InGaZnO4 in a low-density amorphous state at 4.75 g/cm³, O atom (of those within 4 Å) whose 1s level changes most at an O vacancy holding one H (charge -1; with two electrons trapped on metals) by HSE06 on r²SCAN geometries (remark: such values missed their lab check; a learned potential made the glass; some sites may ionize in a larger cell; some sites aren't minima in HSE06; some sites include a lasting rearrangement of the glass; most sites are probably less stable than at charge +1) → size of the quadrupole coupling C_Q of ¹⁷O (mean over the 6 sites where it's bonded to 1 In, 1 Ga and 1 Zn) 5.14 MHz
reaction Ru(cymene)(tmm)(g) + 19 O2(g) → Ru(s) + 14 CO2(g) + 10 H2O(g), cymene: p-cymene, tmm: trimethylenemethane by ωB97M(2) with measured sublimation enthalpies (remark: the same calculation in ωB97M-V missed its lab check) → reaction enthalpy at 298 K -81.85 eV
a-HfO2 slab with 6.7 surface OH per nm², reaction O-[C6H11]* + HfCp(NMe2)3 → O-Hf(C5H5)(NMe2)2* + [C6H11]NMe2 (HfCp(NMe2)3 = (cyclopentadienyl)tris(dimethylamido)hafnium) at a full inhibitor layer of 3-hexyne (bound by hexyne + H* → C6H11*; 2.5 per nm²), A = 1.19 nm² per cell by r²SCAN+rVV10 (remark: not checked against measurements; one patch of a glass that a learned potential made; the separated products may be too high) → reaction energy (from the separated reactants to the separated products) -0.28 eV
unsupported (110) nanosheet comprising 6 cationic layers of t-Hf0.5Zr0.5O2 (P42/nmc), indices based on a 3.6 × 3.6 × 5.2 Å unit cell, layered Hf/Zr ordering, 3 adsorbed H2O per face, 26 Å² surface cell by PBEsol on r²SCAN+rVV10 geometries (remark: not checked against measurements; some molecules are loosely bound and turn easily; sensitive to the arrangement of H) → magnitude of the difference between its faces' vacuum levels 0.31 eV
chlorine adatom on titanium (0001) by transition-state theory on r²SCAN+rVV10 with PBEsol's prefactor (remark: this method missed its lab check on barriers) → rate per path of hopping in the easiest direction (25 °C) 1.3e+08 s⁻¹, rate per path of hopping in the easiest direction (100 °C) 9.8e+08 s⁻¹, rate per path of hopping in the easiest direction (250 °C) 1e+10 s⁻¹, rate per path of hopping in the easiest direction (400 °C) 3.7e+10 s⁻¹
pre-reactive complex for gas-phase ligand exchange between MoO2Br2 and AlCl3 to form MoO2BrCl and AlBrCl2, in the singlet electronic state by ωB97M-V//ωB97X-D3(BJ) (remark: not checked against measurements) → enthalpy at 298 K relative to the separated reactants -88.3 kJ/mol
SiO2-capped NiAl(110) in the CsCl structure, thin cap generated by melt-quench, film areal density 39×10¹⁴ cm⁻², averaged over 2 structural models, A = 93 Å² by LAK + Boltzmann transport (remark: the same calculation in r2SCAN missed its lab check on pure metals; a learned potential made the layer) → diffuseness 1 - p of electron scattering (share of drift momentum lost, 0 if specular) 0.615, added resistivity times thickness per surface of a thick film (averaged over current directions) 8.56 μΩ cm nm, added resistivity times thickness per surface of a thick film (current along [001]) 6.51 μΩ cm nm, added resistivity times thickness per surface of a thick film (current along [1-10]) 10.61 μΩ cm nm
breaking of the silicon–oxygen bond of Si(OH)3–OB(OH)2, a molecular model of borosilicate glass, by solvent water, associative route in pure H₂O, 3 explicit waters in addition to the reactants by r²SCAN-D4/SMD//B3LYP-D4 (remark: this method missed its lab check) → Gibbs energy barrier at 25 °C (largest rise from the reactants or any minimum reached first) 64.6 kJ/mol, log10 of the Eyring rate per bond in s⁻¹ (25 °C, in pure water) 1.5
gaseous La(iPr-fmd)2, name: bis(N,N'-diisopropylformamidinato)lanthanum by binary-encounter-Bethe (BEB) theory on Hartree-Fock orbitals with an ωB97M-V threshold (remark: not checked against measurements; Hartree-Fock's electronic state may differ from DFT's) → peak total electron-impact ionization cross section 48.9 Å², electron energy at the peak of the ionization cross section 74 eV
interstitial B at the Σ5 (210)[001] symmetric tilt grain boundary in CsCl-type NiAl, one solute atom per 0.73 nm² by GGA-PBEsol (remark: not checked against measurements) → segregation energy from an interstitial site in bulk NiAl (negative if bound) (most stable site) -3.13 eV
NiSi (Pnma), interstitial W by RPBE on r²SCAN geometries (remark: not checked against measurements; it pushes an atom of Ni off its site) → solution energy (against bulk W) 2.36 eV
vdW stack of 4 WSe2 layers in AbA-BaB-AcA-CaC registry, site letters run upward through the stack, cations lowercase and anions uppercase by rev-vdW-DF2 with spin-orbit coupling (remark: not checked against measurements) → calculated band gap 1.0 eV
clean Si-Co-Si trilayer-terminated CoSi2(111), F atom (bonded to C; F-C 1.37 Å; one of 4 alike) of intact adsorbed hexafluorobutadiene, 0.91 nm⁻² coverage by r²SCAN on r²SCAN+rVV10 geometries (remark: at best metastable, as a reacted form is lower) → Bader charge of F (ground state) -0.66 e, Bader charge of F (with the core hole, counting its charge) 0.04 e, adsorbate's gain of Bader electrons with the core hole (which overstates the charge transfer) 0.47, range of the initial-state F 1s shifts over the like atoms (highest less lowest) 0.05 eV
interstitial Fe inside the layer in free-standing monolayer 2H-WS2 by HSE (remark: the same atoms are lower as another defect; such sites, shapes and spins missed their lab check) → distance from the Fe atom to its nearest neighbour, S (charge 0) 2.14 Å, Bader charge of the Fe atom (charge 0) 0.47 e, net spin moment (charge -1) 1 μB, distance from the Fe atom to its nearest neighbour, S (charge -1) 2.12 Å, Bader charge of the Fe atom (charge -1) 0.50 e
SiHF3/Mo(321) by RPBE//rev-vdW-DF2 (remark: the same calculation in rev-vdW-DF2 missed its lab check; some starts fell apart, so it may be short-lived) → adsorption energy (negative if bound) 0.14 eV, formation energy (against HF(g), SiH4(g) and H2(g)) -3.38 eV
gaseous SnMe3Br, name: bromotrimethyltin by CCSD(T)//ωB97X-D3(BJ) (remark: not checked against measurements) → vertical ionization energy 9.70 eV, adiabatic ionization energy 9.15 eV, adiabatic electron affinity 0.29 eV, anion vertical detachment energy 1.92 eV
F⁻ + IrFCl2⁺ ion-pair channel of gas-phase IrF2Cl2 under electron impact by CCSD(T)//ωB97X-D3(BJ) (remark: not checked against measurements; a ground state's spin is unsure) → thermochemical threshold energy at 0 K 9.76 eV
near-interfacial H_i defect in an a-Al2O3/a-InGa3Zn2O8 stack, on the a-Al2O3 side, 4.1 Å from interface 2, bonds: 1 O at charge +1, 2 Al at charge -1 by r²SCAN (remark: one site in one model; one charge is only metastable; its depth differs with its charge; the same calculation in HSE06 missed its lab check) → transition level above valence band of amorphous InGa3Zn2O8 (+1/-1) 2.68 eV
Σ15 (5-12)[11-2] symmetric tilt grain boundary in L12 Al3Sc by r²SCAN + Landauer transport (remark: this method missed its lab check on pure metals' clean boundaries) → specific resistance 1.49 fΩ m², mean electron reflection probability 46.2 %, Landauer conductance per area 0.3098 ×10¹⁵ S/m²
reaction CoCp(CO)* → Co(Cp)* + CO* on Co(0001) by rev-vdW-DF2 (remark: this method missed its lab check; the saddle has no imaginary mode on a rigid slab; the barrier may be far too high, as the path may not begin at the reactant's lowest pose; an earlier saddle may be higher) → activation barrier from the adsorbed reactant 0.79 eV
N on S's site beside N on S's site in the same plane in free-standing monolayer 2H-MoS2 by r²SCAN+rVV10 + spin-orbit coupling (remark: such values missed their lab check) → transition level above valence band (+1/0) -0.24 eV, transition level below conduction band (+1/0) 1.97 eV, transition level relative to the vacuum level (+1/0) -6.37 eV, transition level above valence band (0/-1) 0.99 eV, transition level below conduction band (0/-1) 0.74 eV, transition level relative to the vacuum level (0/-1) -5.13 eV
disilicon dinitride oxide (Cmc2_1, No. 36), H(i)–O(N) complex, ground-state configuration in each charge state by r²SCAN (remark: not checked against measurements) → lowest principal value of the elastic dipole (positive if it expands the crystal) (charge 0) -3.4 eV, middle principal value of the elastic dipole (positive if it expands the crystal) (charge 0) 1.5 eV, highest principal value of the elastic dipole (positive if it expands the crystal) (charge 0) 12.2 eV
β-phase Si3N4 (0001) surface with areal densities of 6.0 NH2/nm² and 6.0 NH/nm², band of the Si-I stretch of I bonded to Si (mixed with the skeletal bend at SiH2 bonded to I and N; one mode per cell) at the reacting site after the step N-H* + SiH2I2 → N-SiH2I* + HI, in-plane cell area of 1.5 nm² by r²SCAN+rVV10 (remark: not checked against measurements; the product may have lower forms; less sure, as it couples to atoms that were held) → infrared intensity (per cell, field normal to the surface) 8.7 km/mol
pentamolybdenum trisilicide (I4/mcm, No. 140), randomly located molybdenum vacancy defects (V_Mo), 6.2 defects per 100 lattice sites, i.e. 10% of the Mo sublattice by GGA-PBEsol → typical distance from Si to the nearest Si 3.19 Å, typical distance from Si to the nearest Mo 2.50 Å, typical distance from Mo to the nearest Mo 2.68 Å